DFT results

Calculations on LuScC [C2/m, #12] with DFT-r2SCAN (remark: the magnetic order is undecided) yield a net moment of 0.06 μB/atom. With HSEsol, we obtain for Ca$_{2}$ZnH$_{6}$ [P4$_{2}$/mnm, #136] a net moment of 0.00 μB/atom. With DFT-r2SCAN, we obtain for CeCoGe$_{2}$ [Cmcm, #63] a net moment of 0.00 μB/atom. With DFT-r2SCAN, we obtain for Th$_{2}$Tc$_{2}$CoNiSi$_{4}$ [Ibam, #72] a net moment of 0.00 μB/atom. Calculations on PdPtAu [P-3m1, #164] with DFT-r2SCAN yield a net moment of 0.00 μB/atom. With DFT-r2SCAN, we obtain for TaCo$_{4}$Al$_{3}$ [I4/mmm, #139] a net moment of 0.28 μB/atom. Calculations on hexagonal GST-124 [R-3m, #166] with r²SCAN+D4 yield a net moment of 0.00 μB/atom. Calculations on Ca$_{3}$SnTe$_{4}$ [Cmmm, #65] with DFT-HSE06 yield a net moment of 0.00 μB/atom. Calculations on beryllium monosulfide (BeS) [Pnma, #62] with rev-vdW-DF2 yield a net moment of 0.00 μB/atom. Calculations on NaLi$_{3}$Mg$_{6}$W$_{10}$N$_{20}$ [Pmm2, #25] with DFT-r2SCAN yield a net moment of 0.00 μB/atom. Calculations on Ra$_{4}$ThO$_{6}$ [R-3c, #167] with DFT-r2SCAN yield a net moment of 0.00 μB/atom. With DFT-r2SCAN, we obtain for NbMn$_{6}$RuAs$_{2}$ [P4mm, #99] (remark: the magnetic order is undecided) a net moment of 0.06 μB/atom. Calculations on Cu$_{15}$B$_{16}$Se$_{31}$(OH) [P1, #1] with r²SCANh yield a net moment of 0.00 μB/atom. With DFT-r2SCAN, we obtain for CuTi$_{32}$N$_{28}$ [R32, #155] a net moment of 0.00 μB/atom. Calculations on MgScInSe$_{4}$ [Imma, #74] with r²SCAN+rVV10 yield a net moment of 0.00 μB/atom. With DFT-r2SCAN, we obtain for LaPt$_{2}$B [P4/nmm, #129] a net moment of 0.00 μB/atom.